First-principles data

| Formula | Symmetry | Theory | Enthalpy of formation [eV atom⁻¹] |
|---|---|---|---|
| Y2MnFe3Al4C2 | Fmmm, No. 69 | r²SCAN+rVV10 | -0.23 |
| Ga3BN2As2 | Cm, No. 8 | PET-MAD-S 1.6 (machine-learned potential) | -0.22 |